Simulation summary

At the MS0 level, Ti₂CoCuAl₄ in R3̄m, #166 shows a mean density of states in a window of roughly ±0.2 eV centred on EF of 0.717 states/eV per atom.

At the TM level, CoNi₅ in P6̄2m, #189 ((0001) in-plane biaxial strain of +2%) shows a mean density of states in a window of roughly ±0.2 eV centred on EF of 1.528 states/eV per atom, a spin polarisation near the Fermi level of -79.47 % and a max. atomic spin moment ms of 1.880 Bohr magnetons.

According to DFT-PBEsol, Hf2Zr3N4 in P-3m1 (remark: doubtful) has a mean density of states in a window of roughly ±0.2 eV centred on EF of 0.474 states/eV per atom.

At the r2SCAN+SOC level, In₃GaN₃Sb in Amm2, #38 shows a mean density of states in a window of roughly ±0.2 eV centred on EF of 0.104 states/eV per atom.

At the DFT-PBEsol level, PdSi2 in C2/m shows a mean density of states in a window of roughly ±0.2 eV centred on EF of 0.261 states/eV per atom, a shear modulus (VRH average) of 56.05 GPa, a polycrystalline Young's modulus (Hill) of 148.6 GPa, a ν_VRH of 0.326, a polycrystalline P-wave velocity of 6.081 km s⁻¹ and a transverse sound velocity vt of the polycrystalline aggregate of 3.093 km s⁻¹.

At the DFT-HSE06 level, Po (polonium) in R3̄m, #166 shows a mean density of states in a window of roughly ±0.2 eV centred on EF of 0.518 states/eV per atom and a Fermi velocity averaged over the Fermi surface of 17.96 10⁵ m/s.

According to rev-vdW-DF2, InSb (indium monoantimonide) in P6̄m2, #187 (constrained to the InBi lattice) has a mean density of states in a window of roughly ±0.2 eV centred on EF of 0.592 states/eV per atom and a Fermi velocity averaged over the Fermi surface of 8.744 10⁵ m/s.

According to r2SCAN+SOC, Zr3TiNb2Ge4 in Amm2 (+4.5% shear strain between [001] and [010]) has a mean density of states in a window of roughly ±0.2 eV centred on EF of 0.455 states/eV per atom.

At the TPSS level, theta-tantalum(III) nitride shows a mean density of states in a window of roughly ±0.2 eV centred on EF of 0.033 states/eV per atom.

At the MVS level, Cr₃Al₂Ga₂ in Cmmm, #65 shows a mean density of states in a window of roughly ±0.2 eV centred on EF of 0.488 states/eV per atom, a spin polarisation near the Fermi level of 10.69 % and a max. atomic spin moment ms of 3.309 Bohr magnetons.

According to DFT-PBEsol, Cs₂MoBr₅I in I4mm, #107 (-2.25% (001) biaxial strain, out-of-plane dimension fixed) has a mean density of states in a window of roughly ±0.2 eV centred on EF of 0.610 states/eV per atom, a spin polarisation near the Fermi level of 100 %, a max. atomic spin moment ms of 1.640 Bohr magnetons, a strain energy per atom of 3.368 meV per atom and a mean in-plane normal stress in the tension-positive convention of -0.713 GPa.

At the DFT-HSE06 level, CoAg2Cu2 in I4/mmm (+2% biaxial strain in the (001) plane) shows a mean density of states in a window of roughly ±0.2 eV centred on EF of 0.243 states/eV per atom, a spin polarisation near the Fermi level of -9.14 % and a max. atomic spin moment ms of 1.901 Bohr magnetons.

According to DFT-HSE06, Sc₄RuNi in I422, #97 (under an applied pressure of 4 GPa) has a mean density of states in a window of roughly ±0.2 eV centred on EF of 0.710 states/eV per atom, a shear modulus (VRH average) of 21.10 GPa, a polycrystalline Young's modulus (Hill) of 59.48 GPa, a C11 of 158.8 GPa, a C12 of 119.8 GPa and a C13 of 58.07 GPa.

At the v2-sregTM level, VFe₂Ni₃ in P4/mmm, #123 shows a mean density of states in a window of roughly ±0.2 eV centred on EF of 0.688 states/eV per atom, a spin polarisation near the Fermi level of -9.26 % and a max. atomic spin moment ms of 2.602 Bohr magnetons.

According to DFT (LDA), Zr₃ReAl₃Si₂ in P6̄2m, #189 (ε_[0001] = +3%, uniaxial) has a mean density of states in a window of roughly ±0.2 eV centred on EF of 0.572 states/eV per atom.

At the vdW-DF2 level, CrPt₇ in Fm3̄m, #225 shows a mean density of states in a window of roughly ±0.2 eV centred on EF of 1.535 states/eV per atom and a max. atomic spin moment ms of 3.141 Bohr magnetons.